Computed values

rev-vdW-DF2 predicts that tetragonal Sr$_2$Au$_4$Ga$_3$Al (P$\bar{4}$m2, tetragonal) has a density of states within about 0.4 eV of the Fermi level of 0.441 states/eV per atom.
PBEsol gives Ti incorporated on the Hf sublattice (Ti$_{Hf}$) in rhombohedral VHf$_2$TaC$_4$ (R$\bar{3}$m, rhombohedral) (sublattice concentration 1/8) a substitution energy of 0.1 eV.
r2SCAN predicts that Co substituting for Zn (site 2 of 2) in 4H-ZnS (P63mc) (1 in 16) has a substitution energy of 1.1 eV.
HSE06 gives tetragonal Ca$_2$Pt$_7$ZnP$_3$ (I$\bar{4}$m2, tetragonal) a density of states within about 0.4 eV of the Fermi level of 0.236 states/eV per atom.
HSE06 predicts that monoclinic V$_9$Ir (C2/m, monoclinic) has a density of states within about 0.2 eV of the Fermi level of 0.860 states/eV per atom.
r2SCAN+rVV10 predicts that BiSbSeTe2 (P2/m) has a calculated band gap of 0.3 eV.
PBEsol gives orthorhombic BaYNO(100) (Pca2$_1$, orthorhombic) (d$_{slab}$ = 10.7 Å) an electron affinity of 1.5 eV.
EAM (force field) gives W6Mo (C2/m) a shear modulus (Hill average) of 154.0 GPa, a Young's modulus (Hill average) of 394.9 GPa, a Poisson's ratio (Hill average) of 0.282, a longitudinal speed of sound in a polycrystal of 5.322 km/s, a transverse speed of sound in a polycrystal of 2.930 km/s and an elastic Debye temperature of 387.0 K.
r2SCAN gives a neutral Y vacancy (VY) (14-fold site) in tetragonal MgY$_4$Rh$_5$ (P4/mmm, tetragonal) (40-atom simulation cell) a mean outward shift of the defect site's first shell of neighbours of -0.023 Å and a largest shift of a host atom of 0.290 Å.
MS-B86bl gives Sr incorporated on the Ca sublattice (SrCa) (14-fold site) in trigonal Ca$_2$PdAu$_3$In$_2$ (P3m1, trigonal) (sublattice concentration 1/8) a density of states within about 0.4 eV of the Fermi level of 0.424 states/eV per atom.
LDA gives monoclinic Y$_6$C$_2$NTe$_3$ (C2/m, monoclinic) (remark: doubtful: it includes the strain energy of another functional's geometry) a formation energy of -1.3 eV per atom.
rev-vdW-DF2 predicts that a neutral Sn vacancy (VSn) in monoclinic ZrTaSn$_2$Se$_8$ (P2/m, monoclinic) (36-atom host supercell, chemical potentials taken from the elemental phases) (remark: doubtful: it includes the strain energy of another functional's geometry) has a formation energy of 2.6 eV.
HSE06 predicts that a neutral Hf interstitial (Hf$_{i}$) in rhombohedral HfAs (R3m, rhombohedral) (28-atom supercell, Hf-rich conditions) (remark: doubtful: it includes the strain energy of another functional's geometry) has a formation energy of 4.3 eV.
r2SCAN gives Al incorporated on the Zn sublattice (AlZn) in hexagonal CaZn$_2$Ga$_3$ (P6/mmm, hexagonal) (sublattice concentration 1/12) a density of states within about 0.4 eV of the Fermi level of 0.319 states/eV per atom.
PBEsol gives the (010) surface of Co2SnGe (P21/c) (9.4 Å film) a surface energy of 1.7 J/m².
HSE06 gives cubic Sc$_6$Si$_2$C(111) (Fm$\bar{3}$m, cubic) (d$_{slab}$ = 5.0 Å) a work function of 3.9 eV.
PBEsol gives Si incorporated on the Al sublattice (SiAl) (site 1 of 2) in triclinic Ga$_3$Al$_2$BAs$_6$ (P1, triclinic) (sublattice concentration 1/4) a substitution energy of 1.4 eV.
rev-vdW-DF2 gives Pt incorporated on the Ni sublattice (PtNi) in hexagonal SrNi$_2$Zn$_3$ (P6/mmm, hexagonal) (sublattice concentration 1/12) a density of states within about 0.4 eV of the Fermi level of 0.501 states/eV per atom.
vdW-DF3-opt2 predicts that rhombohedral ZnAl$_4$As$_4$Se(11$\bar{2}$0) (R3m, rhombohedral) (d$_{slab}$ = 8.0 Å) has a calculated band gap of 1.3 eV.
HSE06 gives orthorhombic Al$_3$PAs$_2$(010) (Cmc2$_1$, orthorhombic) (d$_{slab}$ = 10.3 Å) a mean distance to the nearest neighbour of 2.366 Å, a distance between the film's outermost nuclei of 8.487 Å and a shortest distance between two atoms of 2.247 Å.
r2SCAN+SOC gives a neutral Y vacancy (VY) (site 2 of 3) in triclinic Y$_5$TeSe$_5$ (P$\bar{1}$, triclinic) (33-atom simulation cell) a density of states within about 0.4 eV of the Fermi level of 0.300 states/eV per atom.
BEEF-vdW gives rhombohedral Al$_2$AsSb(010) (R$\bar{3}$m, rhombohedral) (d$_{slab}$ = 9.5 Å) (remark: doubtful: it includes the strain energy of another functional's geometry) a surface energy of 0.7 J/m².
HSE06 gives orthorhombic BaSnS$_3$(001) (Pnma, orthorhombic) (d$_{slab}$ = 21.8 Å) a calculated smallest direct gap of 1.913 eV.
r2SCAN gives monoclinic Rh$_3$Ni$_2$CuAl$_6$(001) (C2/m, monoclinic) (d$_{slab}$ = 12.4 Å) a density of states within about 0.2 eV of the Fermi level of 0.446 states/eV per atom.
PBEsol predicts that tetragonal Nb$_4$Co$_4$Ga$_2$SbAs (I$\bar{4}$, tetragonal) has a volume of 16 Å³ per atom.
TASK gives tetragonal MgAg$_2$GeSe$_4$(100) (I$\bar{4}$, tetragonal) (d$_{slab}$ = 14.8 Å) an ionization energy of 6.3 eV.
PET-OMat-S (machine-learned potential) gives rhombohedral Sc$_4$Rh$_2$NiGa (R$\bar{3}$m, rhombohedral) (remark: without LO-TO splitting) a highest zone-center phonon of 246 cm⁻¹.
rMS-RPBEl gives neutral Sn on the Si site (SnSi) (site 2 of 7) in monoclinic GeSi$_7$C$_7$Sn (Cm, monoclinic) (48-atom simulation cell) a density of states within about 0.4 eV of the Fermi level of 0.073 states/eV per atom.
N12 gives monoclinic HfVSnS$_6$ (Cm, monoclinic) a magnetic moment of 0.1 μB per atom.
r2SCAN gives tetragonal Ta$_3$Nb$_4$N$_7$ (I4/mmm, tetragonal) a formation energy of -1.1 eV per atom.
SCAN0 gives a neutral O vacancy (VO) in monoclinic MoOCl$_3$ (C2, monoclinic) (30-atom simulation cell) (remark: doubtful) a calculated widest gap near the Fermi level of 2.191 eV.
PBEsol gives Rh substituting for Sr in tetragonal SrHfO3 (I4/mcm) (1 in 6) a lattice constant a of 5.671 Å, a lattice constant c of 8.252 Å and a change in volume per atom of -1.740 %.